Simulation summary

According to DFT-r2SCAN, monoclinic Cs2KLa3Te6 (C2/m) has a calculated band gap of 2.01 eV. At the DFT-HSE06 level, orthorhombic YGaAlAs3 (C2221) shows a formation energy of -0.66 eV per atom. According to SCAN, trigonal AlB7P8 (P3m1) (remark: doubtful: it includes the strain energy of another functional's geometry) has an energy of mixing from BP and AlP in the P63mc structure of 153.6 meV/atom. At the DFT-r2SCAN level, tetragonal FePt2Hg (P4/mmm) shows a lowest optical phonon at the zone centre (negative if imaginary) of 52.05 cm⁻¹. According to DFT-PBEsol, monoclinic Na2HgGeSSe3 (Cm) (remark: doubtful) has a static dielectric constant of 12.9. At the MACE-MPA-0 (machine-learned potential) level, A-type Gd2O3 (+1.12% shear strain between [1-100] and [0001]) shows an energy relative to the unstrained cell of 0.355 meV/atom and a shear stress of 0.708 GPa. At the PBEsol+D3 level, rhombohedral SrLa2SnO6 (R3) shows a formation energy of -2.93 eV per atom. According to MACE-MPA-0 (machine-learned potential), MnIr3 (Pm-3m) has a lowest optical phonon at the zone centre (negative if imaginary) of 117.9 cm⁻¹. According to DFT-PBEsol, trigonal BaGaAs (P3m1) (on the lattice of BaGaSb) (remark: doubtful) has a static dielectric constant of 36.4. At the DFT-PBEsol level, tetragonal BeCdGe2P4 (I-4) shows a calculated smallest direct gap of 1.145 eV. At the r²SCAN+SOC level, monoclinic TaNb2CN2 (Cm) shows a formation energy of -1.01 eV per atom. At the HISS level, MnSi2 (P6422) shows a calculated band gap of 0.00 eV.